Calculations on a (010)-oriented surface of magnesium zinc oxide MgZn2O3 (Cc) (slab thickness = 4.8 Å) with r²SCAN yield an electron affinity of 3.2 eV.

Calculations on a 2D slab of AcFBrI (R3m) (3 monolayers) with TASK (remark: doubtful) yield an electron affinity of 1.8 eV.

Calculations on the (100) surface of BaSnNb2O8 (C2/m) (9.0 Å film) with HSE03 yield an electron affinity of 4.2 eV.

Calculations on the (010) surface of CsK2Cl3 (Immm) (9.8 Å film) with GGA-PBEsol yield an electron affinity of 1.2 eV.